Computed values

Compound & Space group & System & Functional & Remark & Result \\
\hline
Mo2P4TaW & #25 & -1.6% equibiaxial strain in (001) & DFT (PBE) & - & density of states N(E) averaged over approximately EF ± 0.2 eV 0.380 states/eV per atom; energy relative to the unstrained structure 10.99 meV atom⁻¹; average in-plane stress (σxx + σyy)/2 (tensile > 0) -7.370 GPa \\
CoNiW2 & #123 & - & rSCAN & not the ground state & density of states N(E) averaged over approximately EF ± 0.2 eV 0.850 states/eV per atom; mean Fermi speed 3.385 10⁵ m/s; DOS spin polarization near EF 18.96 %; largest local spin magnetic moment μ_spin 1.639 μB \\
B2K3NbO12Ta2 & #38 & - & SevenNet-l3i5 (machine-learned potential) & - & cell volume per atom 13.6 Å^3/atom \\
ordered YTa0.5Nb0.5O4 & #5 & +2.4% equibiaxial strain in (010) & DFT (PBEsol) & - & lattice constant a 7.126 Å; b lattice parameter 10.71 Å; unit-cell edge length c 5.168 Å; density ρ 6.445 g/cc; average nearest-neighbour interatomic distance 1.974 Å; shortest Y–neighbor distance in the first coordination shell 2.338 Å \\
BiFSe2Sr & - & 2D sheet & LAK & - & E_form -1.91 eV atom⁻¹ \\
CeMg2Si2-type As2BaPd2 & - & - & PBE+U & - & density of states N(E) averaged over approximately EF ± 0.2 eV 0.392 states/eV per atom \\
HfMoSi4Ti2 & #47 & - & DFT (r2SCAN) & - & E_form -0.38 eV atom⁻¹ \\
InGa5Al2S8 & P3m1 & - & PBE+D3(BJ) & - & cell volume per atom 21.9 Å^3/atom \\
Ge2MnSe4 & - & sheet & rev-vdW-DF2 & - & work function Φ 5.30 eV \\
FeO6Zn2 & - & 2D sheet & vdW-DF-cx & doubtful & work function Φ 8.27 eV \\
β′-AuZn & - & +2% equibiaxial strain in (001) & PET-MAD-S 1.6 (machine-learned potential) & without LO-TO splitting & highest-frequency Γ mode without LO–TO splitting 133 cm-1 \\
Ir3RuSi8 & #12 & - & DFT (PBE) & - & cell volume per atom 15.6 Å^3/atom \\